Simulation summary

## bare TiN(100), reaction CF3C2H4SH → C3H4F3S* + H* (by S-H scission, on the surface's metal atoms), 1.16 nm² cell
RPBE//r2SCAN+rVV10 results
remark: r2SCAN+rVV10 missed its lab check on barriers; a structure isn't fully relaxed
activation barrier (from the adsorbed state): 0.58 eV
transition-state energy (relative to the separated reactants): 0.84 eV

## amorphous InGaZnO_x (In/Ga/Zn molar ratio 3/2/1), O atom (bonded to 1 In and 2 Ga; 2.73 Å from the defect) at interstitial H (charge +1; as a hydroxyl; nearest metals In at 2.5 Å, In at 2.7 Å, In at 2.7 Å, In at 2.9 Å and Ga at 2.9 Å)
r2SCAN results
remark: not checked against measurements; a learned potential made the glass; without the cell's charged background, about 0.2 eV higher per unit of positive charge; with the core hole its sign may differ
initial-state O 1s binding-energy shift (relative to its element's mean in the defect-free film): 0.31 eV
initial-state O 1s binding-energy shift (relative to the same atom without the defect): 0.16 eV

## two-atom system of uncharged C and O in free space, lowest electronic state found, unrestricted calculation
scalar-relativistic MP2 results
remark: unlike r2SCAN's
net number of unpaired spins (0.25 Å apart): 0.00
net number of unpaired spins (0.3 Å apart): 0.00

## amorphous SiO2 surface bearing 4.1 OH groups per nm², tris(dimethylamino)silane adsorbed, cell footprint 1.45 nm²
r2SCAN+rVV10 results
remark: one patch of a glass that a learned potential made; the slab has a lower form
shortest distance from the molecule's N to the surface's H: 1.69 Å
net Bader charge of the adsorbed molecule: 0.16 e

## wurtzite Al0.75Sc0.25N with 12.5% Mg on the cation sublattice compensated by V_N on 4.17% of N sites, stress-free, single Al30Sc12Mg6N46 special quasirandom structure, collective polarization reversal through the hexagonal-BN-like intermediate
r2SCAN+rVV10 results
remark: not checked against measurements
switching barrier: 62.0 meV per formula unit
energy of the reversed state relative to the start, with the dopants left in place: 9.5 meV per formula unit

## gaseous SiEt2Cl2⁺, doublet, cation of: dichlorodiethylsilane
ωB97X-D3(BJ) results
shortest Si-C distance (center to ligand): 1.843 Å
longest Si-C distance (center to ligand): 2.145 Å
Si-Cl distance (center to ligand): 1.993 Å
C-Si-C angle: 102 degrees
smallest C-Si-Cl angle: 102 degrees
largest C-Si-Cl angle: 117 degrees

## gas-phase dissociative ionization e⁻ + HfEt(NMe2)3 → Hf(NMe2)3 + C2H5⁺ + 2 e⁻
ωB97M-V//ωB97X-D3(BJ) results
remark: not checked against measurements
thermochemical threshold energy at 0 K: 11.29 eV

## gas-phase reaction Ir(EtCp)(cod) → Ir(EtCp) + cod, cod: 1,5-cyclooctadiene
ωB97M(2)//PBE0-D3(BJ) results
remark: not checked against measurements
reaction enthalpy at 298 K: 534.0 kJ/mol

## lone Ir adatom on W(110) with 0.5 ML of O preadsorbed at threefold hollows in a (2×1) pattern
rev-vdW-DF2 results
remark: the same calculation in r2SCAN+rVV10 missed its lab check on barriers
hopping diffusion barrier in the easiest direction: 1.178 eV
hopping diffusion barrier in the second easiest direction: 2.428 eV

## gas-phase ion-pair formation e⁻ + SiCl(OEt) → SiCl⁻ + OEt⁺ (rearranged) + e⁻
ωB97M-V//ωB97X-D3(BJ) results
remark: not checked against measurements
thermochemical threshold energy at 0 K: 9.98 eV

## anatase TiO2 with 4 Si for Ti in 8 formula units, one quasi-random cell, stress-free, space group P2221
PBEsol results
remark: not checked against measurements
lowest zone-center optical phonon (24-atom cell, no LO-TO splitting): 55 cm-1
highest zone-center optical phonon (24-atom cell, no LO-TO splitting): 879 cm-1

## surface reaction Al(CH3)(ads) + H(ads) → Al(ads) + CH4(ads) on Ru(10-11)
rev-vdW-DF2 results
remark: this method missed its lab check; a lower path, on which other bonds change too, may exist
activation barrier from the separately adsorbed reactants: 1.72 eV

## H-terminated Si(111) (one H per surface Si atom), band of the bend of SiH bonded to three Si (10 modes per cell) at the reacting site before the step Si-H* + Hf(NEtMe)4 → Si-Hf(NEtMe)3* + HNEtMe, cell covering 1.2 square nanometres
rev-vdW-DF2 results
remark: not checked against measurements
infrared intensity (per cell, field normal to the surface): 0.0 km/mol

## BBB adsorbed on Si-terminated IrSi(011) (axes b < a < c)
r2SCAN+rVV10//rev-vdW-DF2 results
remark: the same calculation in rev-vdW-DF2 missed its lab check
formation energy (against BH3(g) and H2(g)): -1.63 eV

## bare Mo(110) slab, reaction SiH2(NEt2)2 → SiH(NEt2)2* + H* (SiH2(NEt2)2 = bis(diethylamino)silane) at a full inhibitor layer of aniline (bound by aniline → C6H6N* + ½ H2; 2.6 per nm²), less one molecule per cell,, cell footprint 1.54 nm²
rev-vdW-DF2//r2SCAN+rVV10 results
remark: not checked against measurements
transition-state energy (relative to the separated reactants): -2.38 eV
activation barrier (from the adsorbed state): 0.19 eV
reaction energy (from the separated reactants to the adsorbed products): -2.65 eV

## the gas-phase dissociative electron attachment e⁻ + GeBr2I2 → GeBr2I⁻ + I
ωB97M-V//ωB97X-D3(BJ) results
remark: not checked against measurements
thermochemical threshold energy at 0 K: -1.58 eV